DFT results

Cd2Zn3Al [R-3m] by GGA-PBEsol → density of states within about 0.2 eV of the Fermi level 0.316 states/eV per atom, Drude plasma energy (mean over directions) 8.261 eV, Drude plasma energy (in the basal plane) 7.416 eV, Drude plasma energy (along c) 9.732 eV, resistivity times mean free path, ρλ (mean over directions) 9.350 10⁻¹⁶ Ω m², resistivity times mean free path, ρλ (in the basal plane) 11.21 10⁻¹⁶ Ω m²
YInF4 [C2/c], on the lattice of ScInF4 by r²SCAN → theoretical band gap 2.5 eV
Hf2RuN3 [I4/mmm] by HISS → theoretical band gap 0.0 eV
KRhSe2 [R3m], +3% biaxial strain in the (0001) plane by HSE → strain normal to the (0001) plane -2.249 %
Ca2AlBiO6 [I4/m] by SevenNet-0 (machine-learned potential) → energy of formation -2.3 eV/atom
Sr2CuGa [R3m] by GGA-PBEsol → lowest optical phonon at the zone centre (negative if imaginary) 73.59 cm⁻¹, resistivity from phonons at 300 K (in the basal plane) 46.55 μΩ cm, resistivity from phonons at 300 K (along c) 46.67 μΩ cm, electron-phonon coupling constant λ 0.385, electrons' mean free path at 300 K 7.240 nm
CoC2N2S2 [P-1] by rVV10 → bulk modulus 30 GPa
KNa2As [Immm] by AFQMC → cohesive energy 1.991 eV/atom